Compound	Symmetry	System	Functional	Remark	Result
Cu$_2$MoO$_5$	C2/m, monoclinic	neutral vacancy on the oxygen sublattice (V$_{\mathrm{O}}$) (4-fold site), calculated in a cell of 32 atoms	r2SCAN+rVV10	-	total spin magnetic moment of the cell 6 μB; maximum atom-resolved spin moment 0.648 μB
Co3Si	Cmcm	(010) surface, 7.3 Å film	HSE06	doubtful: the cells may be in different spin or electronic states, so their differences needn't come from the stated change	DOS near E$_F$ (about ±0.2 eV) 0.162 states/eV per atom; spin polarisation near the Fermi level 49.61 %; maximum atom-resolved spin moment 1.879 μB
CaPd4Sn2	I4/mcm	(101) surface, 8.7 Å film	optPBE-vdW	-	work function φ 4.30 eV
GeSi$_5$	R3, rhombohedral	neutral germanium-on-silicon antisite (Ge$_{\mathrm{Si}}$) (site 6 of 6), calculated in a cell of 48 atoms	PBEsol	-	theoretical width of the largest electronic gap close to E$_F$ 0.253 eV; theoretical HOMO-LUMO energy gap ΔE$_{HL}$ 0.253 eV